LDA run on MgSnO3 in P4mm, tetragonal finished: conduction-band effective mass = 0.20 mₑ